DFT results

vdW-DF3-opt2 predicts that hR24-tungsten triboride has a formation energy of -0.3 eV atom⁻¹.
rVV10 predicts that Cu3Ge in I4/mmm (remark: doubtful: it includes the strain energy of another functional's geometry) has a formation energy of 0.1 eV atom⁻¹.
optPBE-vdW predicts that RaSrSTe in R3m (remark: without LO-TO splitting) has a highest phonon wavenumber at q = 0 (without LO–TO splitting) of 175 cm^-1.
HISS predicts that Lu4Se3S3 in No. 26 has a calculated energy band gap of 1.8 eV.
PBEsol gives RbNaMgO2 in C2/c (at 15 GPa) an εs of 9.
HSE06 predicts that PbZn3SSe3 in P3m1 has a calculated energy band gap of 1.4 eV.
HSE06 predicts that Mg2CdO3 in No. 164 ((10-10) biaxial strain, ε = -1.6%) has a calculated direct gap Eg,dir of 3.774 eV.
MACE-MPA-0 (machine-learned potential) predicts that ZrAl2Si in No. 119 has an atomic volume of 16 A^3/atom.
PBEsol predicts that Th4N4Br3Cl in No. 107 has a K0 of 69 GPa.
SCAN predicts that TaSi in No. 109 has an atomic volume of 17 A^3/atom.
r2SCAN gives calcium hexafluorozirconate (CaZrF6) in No. 148 an atomic volume of 19 A^3/atom.
r2SCAN gives CaCo2Si2 in No. 139 ((001) biaxial strain, ε = +1.2%) an electronic density of states near the Fermi level (within about 0.2 eV) of 0.389 states/eV per atom, a strain energy of 3.640 meV atom⁻¹ and a half-trace of the in-plane stress tensor (compression negative) of 3.251 GPa.
PET-MAD-S 1.6 (machine-learned potential) predicts that Ag5Cu in No. 47 has a formation energy of 0.1 eV atom⁻¹.
HSE06 gives Mg6AuAg in I4/mmm an atomic volume of 20 A^3/atom.
r2SCAN gives TiIrAs in No. 189 a ρ of 11.45 g/cm3, a nearest-neighbor distance averaged over all atoms of 2.508 angstrom, a lattice constant a of 6.429 angstrom, a c of 3.828 angstrom and a mean distance between the iridium site and the 4 closest atoms of 2.477 angstrom.
r2SCAN gives GdPdSb in F-43m an atomic volume of 24 A^3/atom.
HSE06 gives RbNaZn2P2 in No. 164 a calculated energy band gap of 1.6 eV.
MACE-MPA-0 (machine-learned potential) gives IrPt3Rh4 in No. 166 a G_Hill of 120.1 GPa, a Young's modulus E in the Hill approximation of 315.2 GPa, an elastic constant C11 of 457.4 GPa, an elastic constant C12 of 201.6 GPa, an elastic constant C13 of 183.1 GPa and an elastic constant C33 of 475.2 GPa.
PET-OMat-S (machine-learned potential) gives YTiN2 in No. 166 (lattice fixed to that of YHfN2) a lowest zone-center optical phonon frequency (negative if imaginary) of 115.4 cm^-1.
r2SCAN predicts that Sc3W2Se in No. 71 has an electronic density of states near the Fermi level (within about 0.2 eV) of 1.024 states/eV per atom.
optB88-vdW predicts that NaLaIn2Cl6 in R3 has an atomic volume of 30 A^3/atom.
SevenNet-0 (machine-learned potential) gives PtNiGe in No. 129 (remark: without LO-TO splitting) a highest phonon wavenumber at q = 0 (without LO–TO splitting) of 271 cm^-1.
PET-OMAD-S (machine-learned potential) predicts that Tl2PtBr2Cl4 in I4/mmm has an atomic volume of 26 A^3/atom.
r2SCAN gives Ag2CdSnSeSTe2 in No. 8 a formation energy of -0.3 eV atom⁻¹.